Simulation summary

* Sc$_5$Ga$_4$ in C2/m, no. 12: r²SCAN average Ga-site bond length (12 nearest neighbors) 3.063 Å